Computed values

Crystal & Symmetry & System & Functional & IP [eV] \\
\hline
rock salt caesium hydride(110) surface & Fm$\bar{3}$m & outermost layer CsH, subsurface CsH, from the bulk band edges & r2SCAN+rVV10 & 3.42 \\